First-principles data

Formula & Space group & Theory & Band gap pressure coefficient [meV/GPa] & Computed hydrostatic deformation potential of the gap (dE_g/dlnV) [eV] & Computed change in the smallest direct energy gap per unit volumetric strain [eV] & Bulk modulus [GPa] \\
\hline
Sn$_3$Bi$_2$S$_6$ & #12 & r2SCAN+rVV10 & -68.8 & 2.51 & 2.51 & 36.5 \\